Calculated properties

- bare TiN(100) vs. amorphous Al2O3 (7.2 OH nm⁻²), initial uptake of bis(tert-butylimido)bis(dimethylamido)molybdenum after the inhibitor bis(dimethylamino)dimethylsilane (100 Pa; a layer with a one-molecule gap in each cell wherever it stays), 10 Pa precursor partial pressure: transition-state theory on optB88-vdW//r²SCAN+rVV10 (no better than guessing on published processes) (remark: r2SCAN+rVV10 missed its lab check on sticking probabilities; first steps on ideal surfaces, not a film's selectivity; one patch of a glass that a learned potential made; the slab has a lower form; this approach missed its lab check on selectivity; uptake on TiN(100) may be too high) log10 of the uptake rate on TiN(100) over that on Al2O3 (150 °C) 0.2